Computed values

| crystal | system | functional | remark | log10 of the uptake rate ratio, TiN(100) versus SiO2, 250 °C | log10 of the uptake rate ratio, TiN(100) versus SiO2, 400 °C | log10 of the uptake rate ratio, TiN(100) versus SiO2, 550 °C |
|---|---|---|---|---|---|---|
| bare TiN(100) versus amorphous SiO2 with 4.1 OH per nm² | initial uptake of MoCl5 after the inhibitor trimethoxy(phenyl)silane (100 Pa; a layer with a one-molecule gap in each cell wherever it stays), precursor at 10 Pa | transition-state theory on r2SCAN+rVV10 (no better than guessing on published processes) | this method missed its lab check on sticking probabilities; first steps on ideal surfaces, not a film's selectivity; one patch of a glass that a learned potential made; the slab has a lower form; this approach missed its lab check on selectivity | 1.0 | 1.8 | 2.2 |